Computed values

Calculations on cubic GeHfO₃ [Pm-3m] (at 3 GPa) with DFT-PBEsol (remark: doubtful) yield a hole mass (harmonic mean over directions) of 1.631 m_e.

Calculations on monoclinic C₆H₆N₂O₄S [Cc] (at 4.5 GPa) with rVV10 (remark: doubtful) yield a hole mass (harmonic mean over directions) of 2.093 m_e.

With r²SCAN+D3(BJ), we obtain for monoclinic P₃SbSe₆ [P2₁/m] a hole mass (harmonic mean over directions) of 0.521 m_e.

With r²SCAN+D3(BJ), we obtain for Sn3SiS4Se4 [P2/m] (remark: doubtful) a hole mass (harmonic mean over directions) of 0.513 m_e.

With DFT (LDA), we obtain for triclinic C₆H₅BrN₂ [P-1] (remark: doubtful) a hole mass (harmonic mean over directions) of 2.882 m_e.

With vdW-DF-cx, we obtain for CBr3F [Pnma] (at 6 GPa) a hole mass (harmonic mean over directions) of 1.539 m_e.

With r²SCAN+D3(BJ), we obtain for monoclinic AlNbO4 [C2/m] (+1.5% uniaxial strain along [010], other dimensions held) (remark: doubtful) a hole mass (harmonic mean over directions) of 3.028 m_e.

Calculations on monoclinic InO₄Ta with DFT (r2SCAN) yield a hole mass (harmonic mean over directions) of 2.002 m_e, a shear modulus (Hill average) of 76.26 GPa, a Young's modulus (Hill average) of 201.8 GPa, a Poisson's ratio (Hill average) of 0.323 and a longitudinal speed of sound in a polycrystal of 5.969 km/s.

Calculations on trigonal O₈P₂SrTi [P-3m1] with BEEF-vdW (remark: doubtful) yield a hole mass (harmonic mean over directions) of 2.019 m_e.

With LAK, we obtain for orthorhombic CaFH [Pmmn] a hole mass (harmonic mean over directions) of 0.861 m_e and a median energy of the optical transitions of 9.796 eV.

Calculations on monoclinic C₁₂H₁₄N₂O₂Te₄ [P2₁/c] with r²SCAN+D3(BJ) (remark: doubtful) yield a hole mass (harmonic mean over directions) of 4.333 m_e.

With DFT-PBEsol, we obtain for monoclinic F₆InSb [C2/m] (+3% uniaxial strain along [100]) (remark: doubtful) a hole mass (harmonic mean over directions) of 1.154 m_e.